Simulation summary

Q: What does WC give for cubic TiIrAgGa (F-43m)?
A: The density of states within about 0.2 eV of the Fermi level is 0.838 states/eV per atom and the mean Fermi velocity is 2.870 10⁵ m/s.

Task: estimate the DFT-PBEsol result for CaZr2Ir2 (I4/mmm).
Answer: density of states within about 0.2 eV of the Fermi level 0.709 states/eV per atom

Q: What does RPA@r²SCAN give for tetragonal Hf4ZrTiSn2 (I4/mmm)?
A: The energy of mixing from Zr5TiSn2 and Hf5TiSn2 in the I4/mmm structure is 2.681 meV/atom.

Q: What does DFT-r2SCAN give for tetragonal Sr2CaBN3 (P4/mmm)?
A: The volume is 16.6 Å³/atom.

Q: What does DFT-r2SCAN give for tetragonal Y2ScInN4 (P4/mmm) (biaxially strained by -1% in the (001) plane)?
A: The energy relative to the unstrained cell is 3.421 meV/atom and the mean in-plane stress, positive in tension is -3.929 GPa.

Task: estimate the DFT-r2SCAN result for tetragonal ZrAg2Au (I4/mmm).
Answer: elastic constant C13 117.7 GPa, elastic constant C33 147.0 GPa, elastic constant C44 65.95 GPa, Poisson's ratio (Hill average) 0.368, longitudinal speed of sound in a polycrystal 3.997 km/s and transverse speed of sound in a polycrystal 1.825 km/s

Q: What does PET-OMat-S (machine-learned potential) give for hexagonal Hf4C2SbTe (P-6m2)?
A: The energy of formation is -0.82 eV/atom.

Q: What does DFT-PBEsol give for orthorhombic Sc4NSe3 (Cmmm)?
A: The phonon-limited resistivity at 300 K is 48.6 μΩ cm.

Q: What does PET-MAD-S 1.6 (machine-learned potential) give for WRu3Si4 (R3) (+2.25% shear strain between [11-20] and [1-100])?
A: The energy relative to the unstrained cell is 2.131 meV/atom and the shear stress is 2.212 GPa.

Task: estimate the TM result for tetragonal Hf2Si (I4/mcm).
Answer: density of states within about 0.2 eV of the Fermi level 0.387 states/eV per atom

Task: estimate the DFT-PBEsol result for BaSrIn2O6 (Fm-3m) (remark: doubtful: the cell and its end members may not have kept one structure).
Answer: energy of mixing from BaInO3 and SrInO3 in the Pm-3m structure 2.519 meV/atom

Q: What does DFT-r2SCAN give for monoclinic La2TaNbO8 (Cm)?
A: The volume is 13.7 Å³/atom.